Simulation summary

Crystal; Functional; Calculated energy gap of the bottom layer [eV]; Calculated energy gap of the top layer [eV]
WS2 on MoSi2N4; HSE06 with r2SCAN's spin-orbit shift; 2.396; 2.044
SnS on MoS2; HSE06 with r2SCAN's spin-orbit shift; 2.074; 2.126
bilayer with WTe2 on top of PtSSe; HSE06 with r2SCAN's spin-orbit shift; 2.111; 1.139
InSe on GeH; HSE06 with r2SCAN's spin-orbit shift; 1.952; 2.388